Computed values

CCSD(T)//ωB97X-D3(BJ) run on the gas-phase dissociative electron attachment e⁻ + AlFI2 → AlI2 + F⁻ (remark: not checked against measurements) finished: thermochemical reaction threshold ΔE(0 K) = 3.17 eV